According to DFT-PBEsol, Zn2Pb3SnS6 (P3m1) has a mass per unit volume of 6.715 g cm⁻³, a mean nearest-neighbor separation of 2.713 Å, an a of 3.916 Å, a c lattice constant of 19.80 Å and an average of the 6 shortest interatomic distances from the Zn site of 2.633 Å.
At the DFT (LDA) level, intermetallic NbRh (Cmmm, #65) shows a D(E) averaged from about 0.2 eV below to about 0.2 eV above EF of 0.928 states/eV per atom and a Fermi-surface average of vF of 3.882 10⁵ m/s.
According to DFT-PBEsol, Al7AsSb6 (I-4m2) has a formation enthalpy of -0.14 eV/atom.
According to HSE06+D3, carbon dioxide phase I (under an applied pressure of 2 GPa) has an electron band mass of 0.71 m_0.
According to rMS-RPBEl, ordered Cd0.5Hg0.5S0.25Te0.75 (P3m1, #156) (-1% equibiaxial strain in (0001)) has an E(ε) − E(0) of 1.634 meV/atom and an average of the two in-plane principal stresses (tension taken as positive) of -0.689 GPa.
At the SevenNet-0 (machine-learned potential) level, BaSiOSe2 (P212121, #19) shows a bulk modulus of 23 GPa.
According to PET-OMat-S (machine-learned potential), Co3Cu3Sn2 (Amm2) has a lowest zone-center optical phonon frequency (negative if imaginary) of 84.79 cm-1.
According to GFN1-xTB (tight binding), GaAl3BAs5 (R3m, #160) (R3m chemical order, 21% hetero-pairs) (remark: doubtful: it includes the strain energy of another functional's geometry) has a configurational energy relative to the ordered R3m structure containing 14% unlike pairs of -6.418 meV/atom.
According to PET-MAD-S 1.6 (machine-learned potential), intermetallic Zr2Au4Ag3 (C2/m, #12) has a shear modulus (VRH average) of 33.26 GPa, a Hill Young's modulus EH of 91.09 GPa, a νH of 0.369, a longitudinal wave velocity of the polycrystalline aggregate of 3.505 km s⁻¹, a transverse wave speed cT in a polycrystalline solid of 1.596 km s⁻¹ and a θD^el of 203.3 K.
At the DFT-PBEsol level, Ti2MoRh (Pm-3m) shows a mean atomic volume of 14.8 Å³ per atom.
According to DFT-HSE06, Cu2CdSiSe4 (I-42m, #121) has a calculated smallest valence-to-conduction band gap at the same k-point of 1.533 eV and a median optical transition energy E_med of 5.618 eV.
At the PET-MAD-S 1.6 (machine-learned potential) level, intermetallic BaCaIr3Rh (R-3m, #166) shows a shear modulus (VRH average) of 41.60 GPa, a Hill Young's modulus EH of 113.1 GPa, an elastic tensor component C11 of 194.4 GPa, an elastic tensor component C12 of 126.3 GPa, an elastic tensor component C13 of 89.63 GPa and an elastic tensor component C33 of 206.0 GPa.
At the HISS level, intermetallic MnAg5 (Cmmm, #65) shows a calculated energy gap of 0.00 eV.
According to MACE-MPA-0 (machine-learned potential), SrCu2O2 (I41/amd) has a mean atomic volume of 15.1 Å³ per atom.
According to PET-OMat-S (machine-learned potential), intermetallic Co4RuAl3 (P4mm, #99) (remark: without LO-TO splitting) has an ω_max(Γ) of 401 cm-1.
At the DFT-HSE06 level, intermetallic YCoZn4 (F-43m, #216) (under an applied pressure of 5 GPa) shows a mean atomic volume of 14.8 Å³ per atom.